crystal	system	theory	remark	Al_Ir–V_Ir pair migration barrier along [-101] [eV]	Al_Ir–V_Ir pair migration barrier along [1-21] [eV]	barrier to aluminum migration by an interstitial or interstitialcy mechanism along [-101] [eV]	barrier to aluminum migration by an interstitial or interstitialcy mechanism along [1-21] [eV]
Al migration along the N-terminated Ir(111)/TiN(111) coincidence interface	commensurate 16:13 interface supercell, rotated 13.9°, TiN strained 0.8%/0.8%	RPBE	the same calculation in r2SCAN missed its lab check; an idealized interface	2.27	2.27	1.35	1.35